DFT results

Within HSE, the trigonal PdAuCuSn2(11-20) surface (#156) (8.8-Å-thick slab) is found to have a calculated Eg of 0.00 eV.